DFT results

formula & theory & remark & result \\
\hline
InAs$_{1-x}$P$_x$ (x = 0.4375)/In$_x$Ga$_{1-x}$P (x = 0.9375) interface (substrate: InP(001)) & HSE06+SOC & - & E$_c$(In$_{0.9375}$Ga$_{0.0625}$P) - E$_c$(InAs$_{0.5625}$P$_{0.4375}$) 0.258 eV; E$_v$(InAs$_{0.5625}$P$_{0.4375}$) - E$_v$(In$_{0.9375}$Ga$_{0.0625}$P) 0.340 eV; calculated band gap of InAs$_{0.5625}$P$_{0.4375}$ 0.767 eV; calculated band gap of In$_{0.9375}$Ga$_{0.0625}$P 1.36 eV \\
GaAs/Al$_{0.6875}$Ga$_{0.3125}$As$_{0.75}$P$_{0.25}$ interface (substrate: GaAs(001)) & HSE06+SOC & - & E$_c$(Al$_{0.6875}$Ga$_{0.3125}$As$_{0.75}$P$_{0.25}$) - E$_c$(GaAs) 0.134 eV; E$_v$(GaAs) - E$_v$(Al$_{0.6875}$Ga$_{0.3125}$As$_{0.75}$P$_{0.25}$) 0.475 eV; calculated band gap of GaAs 1.30 eV; calculated band gap of Al$_{0.6875}$Ga$_{0.3125}$As$_{0.75}$P$_{0.25}$ 1.91 eV \\
CdS$_{1-x}$Te$_x$ (x = 0.875)/CdS$_{0.125}$Se$_{0.1875}$Te$_{0.6875}$ interface (substrate: CdTe(110)) & HSE06+SOC & - & E$_c$(CdS$_{0.125}$Se$_{0.1875}$Te$_{0.6875}$) - E$_c$(CdS$_{0.125}$Te$_{0.875}$) -0.172 eV; E$_v$(CdS$_{0.125}$Te$_{0.875}$) - E$_v$(CdS$_{0.125}$Se$_{0.1875}$Te$_{0.6875}$) 0.0907 eV; calculated band gap of CdS$_{0.125}$Te$_{0.875}$ 1.06 eV; calculated band gap of CdS$_{0.125}$Se$_{0.1875}$Te$_{0.6875}$ 0.976 eV \\
Al$_x$Ga$_{1-x}$N (x = 0.3125)/In$_x$Al$_{1-x}$N (x = 0.0625) interface (substrate: AlN(0001)) & HSE06+SOC & - & E$_c$(In$_{0.0625}$Al$_{0.9375}$N) - E$_c$(Al$_{0.3125}$Ga$_{0.6875}$N) 0.584 eV; calculated band gap of Al$_{0.3125}$Ga$_{0.6875}$N 3.97 eV; calculated band gap of In$_{0.0625}$Al$_{0.9375}$N 4.97 eV \\
β-Ga2O3/β-Al0.75In0.25GaO3 on β-Al0.75In0.25GaO3(010) & a dielectric-dependent hybrid+SOC & - & E$_c$(β-Al$_{0.75}$In$_{0.25}$GaO$_3$) - E$_c$(β-Ga$_2$O$_3$) 0.518 eV; calculated band gap of β-Ga$_2$O$_3$ 5.05 eV; calculated band gap of β-Al$_{0.75}$In$_{0.25}$GaO$_3$ 5.55 eV \\
La$_x$Bi$_{1-x}$LuO$_3$ (x = 0.5)/Ba$_{0.5}$Sr$_{0.5}$Zr$_{0.5}$Hf$_{0.5}$O$_3$ interface (substrate: La$_{0.5}$Bi$_{0.5}$LuO$_3$(001)) & a dielectric-dependent hybrid+SOC & this method failed a lab check: barrier for electrons & E$_c$(Ba$_{0.5}$Sr$_{0.5}$Zr$_{0.5}$Hf$_{0.5}$O$_3$) - E$_c$(La$_{0.5}$Bi$_{0.5}$LuO$_3$) 0.608 eV \\
ZnO/Cd$_x$Zn$_{1-x}$O (x = 0.1875) interface (substrate: In$_{0.3125}$Ga$_{0.6875}$N(10$\bar{1}$0)) & HSE06+SOC & - & E$_c$(Cd$_{0.1875}$Zn$_{0.8125}$O) - E$_c$(ZnO) -0.354 eV; calculated band gap of ZnO 2.35 eV; calculated band gap of Cd$_{0.1875}$Zn$_{0.8125}$O 1.95 eV \\
Sr0.5Ca0.5Zr0.75Sn0.25O3/Ba0.5Sr0.5HfO3 on SrHf0.75Ti0.25O3(001) & a dielectric-dependent hybrid+SOC & this method failed a lab check: barrier for electrons & E$_c$(Ba$_{0.5}$Sr$_{0.5}$HfO$_3$) - E$_c$(Sr$_{0.5}$Ca$_{0.5}$Zr$_{0.75}$Sn$_{0.25}$O$_3$) -0.307 eV \\
Ge/Al$_{0.0625}$Ga$_{0.9375}$As$_{0.375}$P$_{0.625}$ interface (substrate: GaAs(110)) & HSE06+SOC & this method failed a lab check: barrier for electrons & E$_c$(Al$_{0.0625}$Ga$_{0.9375}$As$_{0.375}$P$_{0.625}$) - E$_c$(Ge) 0.197 eV \\
In0.1875Ga0.8125Sb/Al0.125Ga0.875Sb on InAs(001) & HSE06+SOC & - & E$_c$(Al$_{0.125}$Ga$_{0.875}$Sb) - E$_c$(In$_{0.1875}$Ga$_{0.8125}$Sb) 0.171 eV; E$_v$(In$_{0.1875}$Ga$_{0.8125}$Sb) - E$_v$(Al$_{0.125}$Ga$_{0.875}$Sb) 0.124 eV; calculated band gap of In$_{0.1875}$Ga$_{0.8125}$Sb 0.439 eV; calculated band gap of Al$_{0.125}$Ga$_{0.875}$Sb 0.733 eV \\
GaAs/In$_{0.3125}$Al$_{0.25}$Ga$_{0.4375}$P interface (substrate: AlAs(001)) & HSE06+SOC & - & E$_c$(In$_{0.3125}$Al$_{0.25}$Ga$_{0.4375}$P) - E$_c$(GaAs) 0.215 eV; E$_v$(GaAs) - E$_v$(In$_{0.3125}$Al$_{0.25}$Ga$_{0.4375}$P) 0.527 eV; calculated band gap of GaAs 1.27 eV; calculated band gap of In$_{0.3125}$Al$_{0.25}$Ga$_{0.4375}$P 2.01 eV \\
In$_x$Ga$_{1-x}$P (x = 0.375)/AlAs interface (substrate: In$_{0.0625}$Ga$_{0.9375}$P(001)) & HSE06+SOC & - & E$_c$(AlAs) - E$_c$(In$_{0.375}$Ga$_{0.625}$P) -0.375 eV; E$_v$(In$_{0.375}$Ga$_{0.625}$P) - E$_v$(AlAs) 0.0468 eV; calculated band gap of In$_{0.375}$Ga$_{0.625}$P 1.99 eV; calculated band gap of AlAs 1.67 eV \\
Ba$_{0.5}$Pb$_{0.5}$Zr$_{0.5}$Sn$_{0.5}$O$_3$/SrHfO$_3$ interface (substrate: Ba$_{0.5}$Pb$_{0.5}$Zr$_{0.5}$Sn$_{0.5}$O$_3$(001)) & a dielectric-dependent hybrid+SOC & this method failed a lab check: barrier for electrons & E$_c$(SrHfO$_3$) - E$_c$(Ba$_{0.5}$Pb$_{0.5}$Zr$_{0.5}$Sn$_{0.5}$O$_3$) 1.18 eV \\
Zn$_{0.5}$Cd$_{0.5}$Se$_{0.8125}$Te$_{0.1875}$/MgSe$_{1-x}$Te$_x$ (x = 0.0625) interface (substrate: InP(001)) & HSE06+SOC & - & E$_c$(MgSe$_{0.9375}$Te$_{0.0625}$) - E$_c$(Zn$_{0.5}$Cd$_{0.5}$Se$_{0.8125}$Te$_{0.1875}$) 0.820 eV; E$_v$(Zn$_{0.5}$Cd$_{0.5}$Se$_{0.8125}$Te$_{0.1875}$) - E$_v$(MgSe$_{0.9375}$Te$_{0.0625}$) 0.823 eV; calculated band gap of Zn$_{0.5}$Cd$_{0.5}$Se$_{0.8125}$Te$_{0.1875}$ 1.54 eV; calculated band gap of MgSe$_{0.9375}$Te$_{0.0625}$ 3.18 eV \\
ZnO/Mg0.3125Cd0.0625Zn0.625O on ZnO(0001) & HSE06+SOC & - & E$_c$(Mg$_{0.3125}$Cd$_{0.0625}$Zn$_{0.625}$O) - E$_c$(ZnO) 0.280 eV; calculated band gap of ZnO 2.47 eV; calculated band gap of Mg$_{0.3125}$Cd$_{0.0625}$Zn$_{0.625}$O 2.89 eV \\
β-(Al$_x$Ga$_{1-x}$)$_2$O$_3$ (x = 0.125)/β-Ga$_2$O$_3$ interface (substrate: β-AlGaO$_3$($\bar{2}$01)) & a dielectric-dependent hybrid+SOC & - & E$_c$(β-Ga$_2$O$_3$) - E$_c$(β-Al$_{0.25}$Ga$_{1.75}$O$_3$) -0.176 eV; calculated band gap of β-Al$_{0.25}$Ga$_{1.75}$O$_3$ 5.46 eV; calculated band gap of β-Ga$_2$O$_3$ 5.24 eV \\
PbZr0.25Sn0.75O3/BaSnO3 on PbZr0.25Sn0.75O3(001) & a dielectric-dependent hybrid+SOC & this method failed a lab check: barrier for electrons & E$_c$(BaSnO$_3$) - E$_c$(PbZr$_{0.25}$Sn$_{0.75}$O$_3$) -1.60 eV \\
In$_{0.75}$Al$_{0.1875}$Ga$_{0.0625}$As$_{0.75}$Sb$_{0.25}$/In$_x$Ga$_{1-x}$Sb (x = 0.5) interface (substrate: GaSb(001)) & HSE06+SOC & - & E$_c$(In$_{0.5}$Ga$_{0.5}$Sb) - E$_c$(In$_{0.75}$Al$_{0.1875}$Ga$_{0.0625}$As$_{0.75}$Sb$_{0.25}$) 0.512 eV; E$_v$(In$_{0.75}$Al$_{0.1875}$Ga$_{0.0625}$As$_{0.75}$Sb$_{0.25}$) - E$_v$(In$_{0.5}$Ga$_{0.5}$Sb) -0.615 eV; calculated band gap of In$_{0.75}$Al$_{0.1875}$Ga$_{0.0625}$As$_{0.75}$Sb$_{0.25}$ 0.431 eV; calculated band gap of In$_{0.5}$Ga$_{0.5}$Sb 0.328 eV \\
GaN/Al$_x$Ga$_{1-x}$N (x = 0.3125) interface (substrate: GaN(0001)) & HSE06+SOC & - & E$_c$(Al$_{0.3125}$Ga$_{0.6875}$N) - E$_c$(GaN) 0.332 eV; calculated band gap of GaN 3.22 eV; calculated band gap of Al$_{0.3125}$Ga$_{0.6875}$N 3.80 eV \\
ZnS$_{1-x}$Se$_x$ (x = 0.6875)/In$_x$Ga$_{1-x}$P (x = 0.625) interface (substrate: Ge(110)) & HSE06+SOC & this method failed a lab check: barrier for electrons & E$_c$(In$_{0.625}$Ga$_{0.375}$P) - E$_c$(ZnS$_{0.3125}$Se$_{0.6875}$) 0.0127 eV \\
In0.3125Ga0.6875As/GaAs on In0.125Al0.875As(001) & HSE06+SOC & - & E$_c$(GaAs) - E$_c$(In$_{0.3125}$Ga$_{0.6875}$As) 0.262 eV; E$_v$(In$_{0.3125}$Ga$_{0.6875}$As) - E$_v$(GaAs) 0.0370 eV; calculated band gap of In$_{0.3125}$Ga$_{0.6875}$As 0.839 eV; calculated band gap of GaAs 1.14 eV \\
β-Ga$_2$O$_3$/β-Al$_{1.25}$In$_{0.25}$Ga$_{0.5}$O$_3$ interface (substrate: β-Al$_{0.5}$Ga$_{1.5}$O$_3$(001)) & a dielectric-dependent hybrid+SOC & - & E$_c$(β-Al$_{1.25}$In$_{0.25}$Ga$_{0.5}$O$_3$) - E$_c$(β-Ga$_2$O$_3$) 0.651 eV; calculated band gap of β-Ga$_2$O$_3$ 5.15 eV; calculated band gap of β-Al$_{1.25}$In$_{0.25}$Ga$_{0.5}$O$_3$ 6.00 eV \\
Al$_x$Ga$_{1-x}$Sb (x = 0.3125)/AlAs$_{1-x}$Sb$_x$ (x = 0.9375) interface (substrate: InAs(001)) & HSE06+SOC & - & E$_c$(AlAs$_{0.0625}$Sb$_{0.9375}$) - E$_c$(Al$_{0.3125}$Ga$_{0.6875}$Sb) 0.115 eV; E$_v$(Al$_{0.3125}$Ga$_{0.6875}$Sb) - E$_v$(AlAs$_{0.0625}$Sb$_{0.9375}$) 0.354 eV; calculated band gap of Al$_{0.3125}$Ga$_{0.6875}$Sb 0.996 eV; calculated band gap of AlAs$_{0.0625}$Sb$_{0.9375}$ 1.46 eV \\
CdSe/Hg$_x$Mg$_{1-x}$Se (x = 0.5625) interface (substrate: CdSe(001)) & HSE06+SOC & - & E$_c$(Hg$_{0.5625}$Mg$_{0.4375}$Se) - E$_c$(CdSe) -0.208 eV; E$_v$(CdSe) - E$_v$(Hg$_{0.5625}$Mg$_{0.4375}$Se) -0.0514 eV; calculated band gap of CdSe 1.39 eV; calculated band gap of Hg$_{0.5625}$Mg$_{0.4375}$Se 1.13 eV \\